DFT results

When V3O7F (Cmmm) is calculated with r²SCAN, the maximum local spin moment is 0.000 Bohr magnetons.
When Ba2VPtO6 (Fm-3m) is calculated with PBE+U, the maximum local spin moment is 0.390 Bohr magnetons.